DFT results

At the PBEsol level, ZrTiN2O (Cm) (at 5 GPa) shows a length of lattice vector a of 13.03 Å, a unit-cell edge length b of 3.155 Å, a c lattice constant of 7.925 Å, a crystallographic density D_x of 5.729 g/cm3, an average nearest-neighbor distance of 2.019 Å and a distance from nitrogen to the closest atom in its first coordination shell of 1.915 Å.
At the MACE-MPA-0 (machine-learned potential) level, GaInS₃ (R3̄) (remark: without LO-TO splitting) shows a highest Γ-point phonon frequency of 320 cm⁻¹.
According to PBE+U, α-Gd₂NCl₃ has a magnetization M of 0.00 μ_B/atom.
According to BLYP, Ti4PdPt3Sn4 (P-43m) (+4.5% shear strain between [110] and [001]) has a hole effective mass (harmonic mean over directions) of 0.813 mₑ.
At the rev-vdW-DF2 level, Sb₂S₃ (C2/m) shows a calculated band gap of 0.76 eV. Experiment gives Sb2S3 (orthorhombic) a band gap of 1.7 eV (0 K, approximate).
According to PET-OMat-S (machine-learned potential), NbAs (I4₁md) has a wavenumber of the lowest-lying optical phonon at the Brillouin zone centre (negative if imaginary) of 144.4 cm⁻¹.
At the PBE level, BaFe2SnO6 (P4/mmm) (on the lattice of PbFe2SnO6) shows a magnetization M of 0.65 μ_B/atom.
At the PBEsol level, W₂CdMgO₈ (P2) (uniaxial strain ∥ [001]: +3.6%, transverse dimensions constant) shows an effective mass of electrons of 2.49 mₑ.
According to PET-OMat-S (machine-learned potential), VTaBe₂C₂ (P6̄m2) (ε_biax = +1.5% in the (101̄0) plane) has an atomic volume of 8.9 Å³ per atom.
At the PET-OMAD-S (machine-learned potential) level, BiMg (P6̄m2) (ε_biax = +2% in the (0001) plane) shows an atomic volume of 27.2 Å³ per atom.
At the CHGNet 0.3.0 (machine-learned potential) level, V₂GdLaO₆ (P4/mmm) (remark: not the ground state) shows a wavenumber of the lowest-lying optical phonon at the Brillouin zone centre (negative if imaginary) of -156.5 cm⁻¹.
According to PBEsol, SnHf₂O₆ (P3̄m1) has a length of lattice vector a of 3.529 Å, a c lattice constant of 8.931 Å, a crystallographic density D_x of 9.854 g/cm3, an average nearest-neighbor distance of 2.172 Å, a distance from tin to the closest atom in its first coordination shell of 2.180 Å and a maximum first-shell Sn–neighbour separation r_max of 2.261 Å.
According to SCAN, Al₅AuW₂ (P4/mmm) (pressurized to 10 GPa) has a density of electronic states g(E) within roughly 0.2 eV on either side of the Fermi level of 0.156 states/eV per atom.
According to PBEsol, MnFeCoNi (Pmm2) (-0.8% uniaxial strain along [100]) has a length of lattice vector a of 2.455 Å, a unit-cell edge length b of 3.472 Å, a c lattice constant of 4.931 Å, a crystallographic density D_x of 9.025 g/cm3, an average nearest-neighbor distance of 2.438 Å and a distance from iron to the closest atom in its first coordination shell of 2.425 Å.
According to LDA, AlIn₂SbAs₂ (I4̄m2) (remark: without LO-TO splitting) has a highest Γ-point phonon frequency of 332 cm⁻¹.
According to LDA, MgLi₆Cl₈ (Fm3̄m) (under biaxial strain of -2.25% in the (110) plane, other dimensions fixed) has an average in-plane stress (σ_xx + σ_yy)/2 (tensile > 0) of -2.277 GPa.